1. RbAsO₂ (Ibam): r²SCAN electronic part of the relative permittivity at the r²SCAN level 2.86
2. MnF₂ (Pa3̄): r²SCAN+U+rVV10 total magnetic moment per atom 0.00 Bohr magnetons per atom
3. PdZnF₆ (R3̄): r²SCAN+rVV10 shear elastic modulus 32 GPa, Young's modulus (Y) 79 GPa
4. NiKO₂ (P4/nmm): r²SCAN+U atomic volume 14.3 Å³/atom